Calculated properties

formula  space group  method  remark  formation enthalpy [eV per atom]
HfWSe4  #164  rVV10  -  -0.68
Sc2ZnGeO5  #156  DFT (LDA)  doubtful: it includes the strain energy of another functional's geometry  -2.59